Computed values

Formula; Symmetry; Theory; Result
TlCrSnTe4; Pm; r²SCAN+rVV10; states at Fermi level with spin-orbit coupling 0.27 per eV per atom
FeZr3F15; R-3c; r²SCAN+U; "shear modulus 57.0 GPa; Young's modulus 145 GPa; Poisson ratio 0.27; density 4.48 g/cm³; hydrostatic bulk modulus 102 GPa; universal anisotropy index 2.6"
TaFeGe; Pnma; r²SCAN; "field gradient Vzz (Ta) -5.70 ×10²¹ V/m²; field gradient's asymmetry (Ta) 0.30; quadrupole coupling size (Ta) 437 MHz; highest NQR line (Ta) 92.8 MHz; field gradient Vzz (Fe) -1.64 ×10²¹ V/m²; field gradient's asymmetry (Fe) 0.56"
AgAu14Bi; P4/mmm; r²SCAN; "absorption of a small sphere in water (400 to 700 nm) 23 μm²/μm³; absorption of a small sphere in water (700 to 1350 nm) 2.4 μm²/μm³"
Ca2Fe9O13; C2/m; r²SCAN+U; "log moment slope with log volume 0.12; hydrostatic bulk modulus 164 GPa"
Li2UI6; P-31c; r²SCAN+rVV10; electron effective mass 28.00 m_e
BaSrMg2In2; P-3m1; r²SCAN; "permittivity at 633 nm (ε1) -4.2; permittivity at 633 nm (ε2) 15"
NaCu4As2; R-3m; r²SCAN; "shear modulus 21.8 GPa; Young's modulus 58.7 GPa; Poisson ratio 0.34; density 6.26 g/cm³; hydrostatic bulk modulus 53.5 GPa; universal anisotropy index 4.3"
Li2Ti2NiPdGa2; P-4m2; r²SCAN; volume 13.3 Å³/atom
Cu2In2Hf3Se8; C2/m; r²SCAN; "calculated least direct gap 0.91 eV; calculated band gap with spin-orbit coupling 0.76 eV"
Ni2PtAl3; P-3m1; r²SCAN; "elastic constant (C11) 306 GPa; elastic constant (C12) 138 GPa; elastic constant (C13) 112 GPa; elastic constant (C33) 334 GPa; elastic constant (C44) 54.4 GPa; elastic constant (C14) 43.3 GPa"
NaPtCd2; Fm-3m; r²SCAN; "nearest neighbours (Na–Cd) 2.89 Å; nearest neighbours (Pt–Cd) 2.89 Å"